Simulation summary

DFT (PBEsol) gives a (11-20)-oriented rhombohedral ordered Cs0.5Na0.5F surface [R-3m, #166] (7.6 Å slab) a surface formation energy of 0.2 J/m2.